Cu<sub>8</sub>ScBa (No. 160); DFT (r2SCAN); magnetic moment: 0.00 μ_B/atom